We ran SCAN+rVV10 on tetragonal HfGeN2O (I4mm, tetragonal) and found that its hole mass (harmonic mean over directions) is 0.630 m_e. We ran PBEsol+D3(BJ) on MgBeGe2P4 (I-4) and found that its hole mass (harmonic mean over directions) is 0.283 m_e. When rhombohedral CdSiF6 (R-3, rhombohedral) is calculated with AM05 (remark: doubtful), the hole mass (harmonic mean over directions) is 2.586 m_e. When monoclinic Rb2CaThO4 (P2/m, monoclinic) is calculated with GGA-PBEsol, the hole mass (harmonic mean over directions) is 1.345 m_e, the shear modulus (Hill average) is 39.24 GPa, the Young's modulus (Hill average) is 99.59 GPa, the Poisson's ratio (Hill average) is 0.269 and the longitudinal speed of sound in a polycrystal is 4.616 km/s.